{"compound": "H-terminated Ge(110) (one H per surface Ge atom)", "system": "etch step (*Ge)(*GeH)2Ge• + COF2(g) → (*Ge)(*GeH)2GeF + COF(g) (the dangling bond taking F from COF2), 1.36 nm² cell", "method": "r2SCAN+rVV10", "Ge-F distance at the transition state (a bond that the reaction forms) [Å]": 2.15, "fluorine–carbon separation in the transition state for the bond that breaks [Å]": 1.57, "lower bound for the imaginary wavenumber at the transition state [cm⁻¹]": 594}